Relaxed structures from a DFT study of the etch step *PH + HF(g) → F (on 1 In) + *PH-H (HF splitting its H-F bond; once the site has reacted with 1 HF) on bare InP(110)

They can include metastable forms, forms that only their symmetry keeps from distorting, and reference structures, such as a clean host or a free molecule. Many lattices were held, and may come from another functional. Learned potentials proposed many of the starting structures, and made any amorphous part.

A slab (2 F, 2 H, 30 In and 30 P atoms), relaxed in r2SCAN+rVV10 with the first 24 atoms held:
64
Lattice="12.4857 0 0 0 11.7716 0 0 0 25" pbc="T T F"
P 2.082 1.655 6
P 6.243 1.657 6.001
P 10.404 1.655 6
P 2.081 7.543 6.002
P 6.243 7.545 6.001
P 10.405 7.543 6.002
In 0 0.414 6.651
In 4.163 0.413 6.651
In 8.323 0.413 6.651
In 0 6.3 6.651
In 4.162 6.301 6.651
In 8.323 6.301 6.651
In 2.083 2.927 8.23
In 6.243 2.928 8.231
In 10.403 2.927 8.23
In 2.08 8.813 8.234
In 6.243 8.815 8.232
In 10.406 8.813 8.234
P 0 4.403 8.308
P 4.162 4.407 8.311
P 8.323 4.407 8.311
P 0 10.293 8.313
P 4.161 10.292 8.313
P 8.325 10.292 8.313
In 12.475 0.002 10.396
P 2.075 1.496 10.371
P 6.243 1.46 10.364
P 10.406 1.51 10.401
In 4.187 5.926 10.376
In 8.327 5.882 10.414
In 12.468 5.903 10.371
P 2.075 7.381 10.381
P 6.262 7.428 10.419
P 10.398 7.399 10.389
In 4.139 11.764 10.419
In 8.346 11.766 10.394
P 4.197 4.411 12.427
P 12.481 4.413 12.43
In 6.243 2.916 12.45
In 2.097 2.968 12.466
P 8.351 4.356 12.494
In 10.446 8.814 12.547
P 0.007 10.338 12.477
P 4.125 10.283 12.506
P 8.34 10.269 12.473
In 10.455 2.88 12.595
In 2.038 8.777 12.551
In 6.235 8.814 12.624
In 8.549 0.348 14.145
In 0.016 6.271 14.125
In 4.163 6.271 14.12
In 8.345 6.29 14.119
In 0.132 0.337 14.331
In 3.35 11.752 14.385
P 6.274 1.366 14.538
P 2.02 1.996 14.776
P 2.093 7.5 14.783
P 6.253 7.493 14.811
P 10.424 7.527 14.771
P 10.505 1.641 14.874
F 1.645 10.715 15.247
H 6.638 2.367 15.479
H 5.423 11.738 15.757
F 4.732 11.128 16.117

A slab (2 F, 2 H, 30 In and 30 P atoms), relaxed in r2SCAN+rVV10 with the first 24 atoms held:
64
Lattice="12.4857 0 0 0 11.7716 0 0 0 25" pbc="T T F"
P 2.082 1.655 6
P 6.243 1.657 6.001
P 10.404 1.655 6
P 2.081 7.543 6.002
P 6.243 7.545 6.001
P 10.405 7.543 6.002
In 0 0.414 6.651
In 4.163 0.413 6.651
In 8.323 0.413 6.651
In 0 6.3 6.651
In 4.162 6.301 6.651
In 8.323 6.301 6.651
In 2.083 2.927 8.23
In 6.243 2.928 8.231
In 10.403 2.927 8.23
In 2.08 8.813 8.234
In 6.243 8.815 8.232
In 10.406 8.813 8.234
P 0 4.403 8.308
P 4.162 4.407 8.311
P 8.323 4.407 8.311
P 0 10.293 8.313
P 4.161 10.292 8.313
P 8.325 10.292 8.313
P 2.07 1.486 10.358
P 6.229 1.453 10.371
P 10.404 1.504 10.402
In 4.185 5.946 10.362
In 8.342 5.904 10.398
In 12.481 5.88 10.383
P 2.069 7.381 10.372
P 6.269 7.435 10.425
P 10.42 7.396 10.383
In 4.121 11.744 10.44
In 8.341 11.768 10.399
In 12.473 11.762 10.4
In 6.233 3.044 12.346
P 0.028 4.388 12.445
P 4.156 4.442 12.415
In 2.121 2.9 12.484
P 8.387 4.38 12.474
In 2.035 8.775 12.537
In 10.455 8.798 12.545
P 8.322 10.233 12.465
P 0.004 10.337 12.483
P 4.1 10.295 12.532
In 10.477 2.873 12.591
In 6.175 8.812 12.645
In 8.74 0.232 14.144
In 0.018 6.26 14.128
In 4.151 6.279 14.137
In 8.335 6.302 14.117
In 0.204 0.339 14.337
P 6.658 1.675 14.53
In 3.371 11.571 14.614
P 2.124 1.931 14.777
P 2.081 7.509 14.782
P 6.245 7.485 14.83
P 10.424 7.52 14.769
P 10.584 1.64 14.884
H 5.707 0.9 15.253
F 1.542 10.658 15.339
H 7.053 2.611 15.508
F 4.807 11.186 15.957

A slab (2 F, 2 H, 30 In and 30 P atoms), relaxed in r2SCAN+rVV10 with the first 24 atoms held:
64
Lattice="12.4857 0 0 0 11.7716 0 0 0 25" pbc="T T F"
P 2.082 1.655 6
P 6.243 1.657 6.001
P 10.404 1.655 6
P 2.081 7.543 6.002
P 6.243 7.545 6.001
P 10.405 7.543 6.002
In 0 0.414 6.651
In 4.163 0.413 6.651
In 8.323 0.413 6.651
In 0 6.3 6.651
In 4.162 6.301 6.651
In 8.323 6.301 6.651
In 2.083 2.927 8.23
In 6.243 2.928 8.231
In 10.403 2.927 8.23
In 2.08 8.813 8.234
In 6.243 8.815 8.232
In 10.406 8.813 8.234
P 0 4.403 8.308
P 4.162 4.407 8.311
P 8.323 4.407 8.311
P 0 10.293 8.313
P 4.161 10.292 8.313
P 8.325 10.292 8.313
In 4.134 0.013 10.398
In 8.342 0.006 10.39
In 12.47 0.008 10.401
P 2.066 1.51 10.376
P 6.243 1.477 10.367
P 10.399 1.522 10.411
In 4.172 5.925 10.367
In 8.345 5.86 10.426
In 12.482 5.888 10.384
P 2.073 7.388 10.395
P 6.271 7.391 10.384
P 10.407 7.388 10.393
P 4.202 4.412 12.417
In 6.247 2.91 12.48
In 2.115 2.951 12.499
P 8.343 4.378 12.548
P 12.482 4.392 12.452
In 6.204 8.839 12.507
In 10.439 8.827 12.534
P 0.004 10.34 12.482
P 4.111 10.291 12.451
P 8.329 10.269 12.459
In 10.449 2.862 12.632
In 2.034 8.806 12.569
In 4.079 6.267 14.093
In 8.323 6.348 14.144
In 12.467 6.264 14.126
In 8.546 0.313 14.18
In 0.279 0.306 14.349
In 3.684 0.031 14.432
P 6.179 1.234 14.461
P 6.164 7.538 14.726
P 2.137 1.964 14.804
P 2.046 7.506 14.798
P 10.409 7.564 14.78
P 10.55 1.572 14.876
F 1.868 10.713 15.155
H 6.31 2.159 15.53
H 5.251 9.361 15.586
F 4.778 10.152 15.888

A slab (2 F, 2 H, 30 In and 30 P atoms), relaxed in r2SCAN+rVV10 with the first 24 atoms held:
64
Lattice="12.4857 0 0 0 11.7716 0 0 0 25" pbc="T T F"
P 2.082 1.655 6
P 6.243 1.657 6.001
P 10.404 1.655 6
P 2.081 7.543 6.002
P 6.243 7.545 6.001
P 10.405 7.543 6.002
In 0 0.414 6.651
In 4.163 0.413 6.651
In 8.323 0.413 6.651
In 0 6.3 6.651
In 4.162 6.301 6.651
In 8.323 6.301 6.651
In 2.083 2.927 8.23
In 6.243 2.928 8.231
In 10.403 2.927 8.23
In 2.08 8.813 8.234
In 6.243 8.815 8.232
In 10.406 8.813 8.234
P 0 4.403 8.308
P 4.162 4.407 8.311
P 8.323 4.407 8.311
P 0 10.293 8.313
P 4.161 10.292 8.313
P 8.325 10.292 8.313
P 6.232 1.439 10.316
P 2.065 1.501 10.383
P 10.408 1.495 10.389
In 0.001 5.863 10.408
In 4.139 5.896 10.404
In 8.362 5.95 10.363
P 2.062 7.394 10.407
P 6.235 7.385 10.389
P 10.44 7.423 10.399
In 4.111 11.758 10.422
In 8.35 11.763 10.401
In 12.483 11.754 10.422
In 6.312 3.125 12.173
P 8.403 4.469 12.446
P 0.007 4.333 12.461
P 4.162 4.387 12.507
In 6.2 8.815 12.539
P 0.004 10.322 12.541
P 4.14 10.312 12.493
P 8.292 10.292 12.469
In 2.108 2.847 12.569
In 10.4 2.864 12.566
In 2.079 8.801 12.59
In 10.405 8.84 12.569
F 6.832 1.75 13.711
In 12.476 6.239 14.101
In 8.31 6.349 14.127
In 4.136 6.315 14.161
In 8.318 0.234 14.33
In 12.475 0.437 14.25
In 3.783 11.62 14.658
P 2.081 1.708 14.838
P 10.331 1.656 14.834
P 2.033 7.497 14.804
P 10.418 7.526 14.774
P 6.224 7.559 14.785
P 6.189 11.678 15.789
F 3.069 10.219 15.897
H 6.236 1.003 16.678
H 6.231 10.631 16.733
